Simulation summary

Compound  Space group  System  Theory  Remark  Result
trigonal Al2Co8MoNb  P3m1  -  r2SCAN+rVV10  -  near-Fermi-level density of states (DOS, window half-width ≈ 0.4 eV) 0.945 states/eV per atom; DOS spin polarization near E_F -39.34 %; maximum spin magnetic moment on a single atom 1.854 μB
MnAl6  Cmcm  Ga substituting for Mn, 1 in 4  DFT (r2SCAN)  -  near-Fermi-level density of states (DOS, window half-width ≈ 0.4 eV) 0.385 states/eV per atom
monoclinic SnGe4  C2/m  -  rSCAN  doubtful  near-Fermi-level density of states (DOS, window half-width ≈ 0.4 eV) 0.110 states/eV per atom
CsCl-type RuSi  Pm-3m  -  DFT-PBEsol  -  near-Fermi-level density of states (DOS, window half-width ≈ 0.4 eV) 0.149 states/eV per atom
trigonal Ni3CoFe  P3m1  gallium replacing nickel (site 6 of 6), 16.7% Ga substitution  DFT-PBEsol  -  near-Fermi-level density of states (DOS, window half-width ≈ 0.4 eV) 1.175 states/eV per atom; DOS spin polarization near E_F -37.69 %; total spin magnetic moment of the cell 9.8 μB; maximum spin magnetic moment on a single atom 2.450 μB
Sr2Au4Ga3Ge  C222  In substituting for Ga (4-fold site), 1 in 9  DFT-PBEsol  doubtful: it relaxed to a cell whose proportions differ from the given one's by over 8%  near-Fermi-level density of states (DOS, window half-width ≈ 0.4 eV) 0.415 states/eV per atom
tetragonal Sc2AsSb  P4/mmm  selenium replacing arsenic, 1/8 substitution  r2SCAN+rVV10  -  near-Fermi-level density of states (DOS, window half-width ≈ 0.4 eV) 0.173 states/eV per atom
rhombohedral Mg8SrBa3  R3m  neutral native magnesium interstitial, simulation box of 48 atoms  MS-PBEl  -  near-Fermi-level density of states (DOS, window half-width ≈ 0.4 eV) 0.810 states/eV per atom
tetragonal copper aluminate  I41/amd  silicon replacing aluminum, 1/8 substitution  SOGGA11  -  near-Fermi-level density of states (DOS, window half-width ≈ 0.4 eV) 0.475 states/eV per atom; DOS spin polarization near E_F -72.00 %; total spin magnetic moment of the cell 2.999 μB; maximum spin magnetic moment on a single atom 0.571 μB
hexagonal ZnCaSi  P63/mmc  neutral zinc vacancy, simulation box of 54 atoms  SCAN+rVV10  -  near-Fermi-level density of states (DOS, window half-width ≈ 0.4 eV) 0.173 states/eV per atom
tetragonal GaZn2LaGe  P4/nmm  -  optB86b-vdW  -  near-Fermi-level density of states (DOS, window half-width ≈ 0.4 eV) 0.263 states/eV per atom
orthorhombic Ni12Pd2PtFe  Pmm2  -  r2SCAN+rVV10  -  near-Fermi-level density of states (DOS, window half-width ≈ 0.4 eV) 1.156 states/eV per atom; DOS spin polarization near E_F -74.76 %; maximum spin magnetic moment on a single atom 3.234 μB
Ca2PdZn3Al4  P-4m2  -  DFT-PBEsol  -  near-Fermi-level density of states (DOS, window half-width ≈ 0.4 eV) 0.442 states/eV per atom
monoclinic Nb2Hf4C3N3  P2/m  neutral hafnium-on-niobium antisite (next to 4 C and 2 N), simulation box of 24 atoms  rev-vdW-DF2  -  near-Fermi-level density of states (DOS, window half-width ≈ 0.4 eV) 0.287 states/eV per atom
YAlI  C2/m  -  GAM  -  near-Fermi-level density of states (DOS, window half-width ≈ 0.4 eV) 0.357 states/eV per atom
LaPtBi  P63mc  neutral Pt vacancy, 54-atom cell  DFT-PBEsol  doubtful  near-Fermi-level density of states (DOS, window half-width ≈ 0.4 eV) 0.254 states/eV per atom
monoclinic NiOsY2Si2Ge2  Pm  -  DFT-PBEsol  -  near-Fermi-level density of states (DOS, window half-width ≈ 0.4 eV) 0.489 states/eV per atom; formation energy referenced to the Amm2 phases of Y2OsNiGe4 and Y2OsNiSi4 2.429 meV atom⁻¹
Y3Co2Al9  Immm  -  r2SCAN+rVV10+SOC  -  near-Fermi-level density of states (DOS, window half-width ≈ 0.4 eV) 0.386 states/eV per atom
tetragonal In4ZnPd  P4/mmm  thallium replacing indium, 1/16 substitution  hybrid DFT (HSE06)  -  near-Fermi-level density of states (DOS, window half-width ≈ 0.4 eV) 0.288 states/eV per atom
CuAgSb2  Pm  -  HSEsol  -  near-Fermi-level density of states (DOS, window half-width ≈ 0.4 eV) 0.344 states/eV per atom
Yb2InGe2  P4/mbm  -  r2SCAN+SOC  doubtful: the average over energy may be far from the value at the Fermi level itself, and can even change the other way  near-Fermi-level density of states (DOS, window half-width ≈ 0.4 eV) 3.896 states/eV per atom
CoNiCuAl  F-43m  -  DFT (LDA)  -  near-Fermi-level density of states (DOS, window half-width ≈ 0.4 eV) 0.948 states/eV per atom
trigonal Al2CrHf3C2  P3m1  nitrogen replacing carbon (next to 3 Cr and 3 Hf), 1/8 substitution  DFT-PBEsol  -  near-Fermi-level density of states (DOS, window half-width ≈ 0.4 eV) 0.485 states/eV per atom; DOS spin polarization near E_F 0.08 %; total spin magnetic moment of the cell 0.203 μB; maximum spin magnetic moment on a single atom 0.051 μB
monoclinic AuMn2CrN  P2  silver replacing gold, 1/6 substitution  DFT-PBEsol  -  near-Fermi-level density of states (DOS, window half-width ≈ 0.4 eV) 0.832 states/eV per atom; total spin magnetic moment of the cell 0.067 μB; maximum spin magnetic moment on a single atom 2.668 μB